Simulation summary

According to GGA-PBEsol, tetragonal CaGdSeS in P4mm (remark: not the ground state) has a transverse speed of sound in a polycrystal of 2.869 km/s and an elastic Debye temperature of 333.0 K.

According to GGA-PBEsol, Ti5CrMn6 in Immm (at 2.5 GPa) has a density of states within about 0.4 eV of the Fermi level of 0.918 states/eV per atom.

At the r²SCAN+D3(BJ) level, tetragonal carbon bisulfide (CS2) in P42/mnm (at 0.5 GPa) shows a lattice constant a of 5.116 Å, a lattice constant c of 5.737 Å, a density of 1.684 g/cm³ and a mean distance to the nearest neighbour of 1.550 Å. Experiment gives CS2 (Cmce) at ambient pressure a density of 1.554 g/cm³.

At the HSE06@PBE level, a free-standing 2D crystal of indium(II) telluride (InTe) shows an electron affinity of 3.69 eV.

According to vdW-DF-C09, tetragonal Ba2Sr2SiGe in P-4m2 has a volume of 38.5 Å³ per atom.

At the MACE-MPA-0 (machine-learned potential) level, tetragonal Ti2WCr3 intermetallic in P4/mmm shows a lowest optical phonon at the zone centre (negative if imaginary) of 87.99 cm⁻¹.

At the MACE-MPA-0 (machine-learned potential) level, monoclinic NbZr2Te3SSe2 in Cm (remark: doubtful: it includes the strain energy of another functional's geometry) shows an energy of formation of -0.96 eV per atom.

According to MACE-MPA-0 (machine-learned potential), Ta3Cd2 in I4/mmm (remark: doubtful: it relaxed to a cell whose proportions differ from the given one's by over 8%) has a volume of 19.3 Å³ per atom.

At the WC level, Sc3GeN in Pm-3m (at 12 GPa) shows a density of states within about 0.2 eV of the Fermi level of 0.524 states/eV per atom.

According to r²SCAN, tetragonal WPd2Pt intermetallic in I4/mmm (+3% biaxial strain in the (001) plane) has a lattice constant a of 3.954 Å, a lattice constant c of 7.865 Å, a density of 15.98 g/cm³, a mean distance to the nearest neighbour of 2.788 Å, a shortest distance from Pt to its first shell of neighbours of 2.788 Å and a longest distance from Pt to its first shell of neighbours of 2.796 Å.

According to optB86b-vdW+U+SOC, tetragonal Sc3Al intermetallic in P4/mmm (on the lattice of Pu3Al) has a density of states within about 0.4 eV of the Fermi level of 1.449 states/eV per atom.

According to PET-MAD-S 1.6 (machine-learned potential), tetragonal potassium zirconium tantalum nitride (K2ZrTaN6) in P4/mmm (P4/mmm order with 67% unlike pairs) has a volume of 14.9 Å³ per atom.